First-principles data

formula, space group, system, theory, "near-Fermi-level density of states (DOS, window half-width ≈ 0.2 eV) [states/eV per atom]", mean in-plane normal stress in the tension-positive convention [GPa]
Ag3Cu4Al3, P3m1, +4.5% biaxial (0001) strain at constant perpendicular cell length, DFT-r2SCAN, 0.249, 8.920